Calculations on Mg2Mn3O8 [R-3m] with r2SCAN meta-GGA yield a bulk modulus K of 111 GPa. Calculations on Li₃La₄ZnSbO₄Te₃ [Cm] with r2SCAN meta-GGA yield a bulk modulus K of 58 GPa. Calculations on Sc2ReSi2 [P4/mbm] with r2SCAN meta-GGA yield a bulk modulus K of 151 GPa. With r2SCAN+rVV10, we obtain for CsAg₂CdAlS₄ [P2/c] a bulk modulus K of 16 GPa.